First-principles data

When Co<sub>3</sub>NiIr<sub>2</sub> [P-62m] is calculated with r2SCAN meta-GGA, the net magnetization is 1.24 μB per atom.
We ran r2SCAN meta-GGA on stannite Cu2HgSnSe4 [I-42m] and found that its net magnetization is 0.00 μB per atom.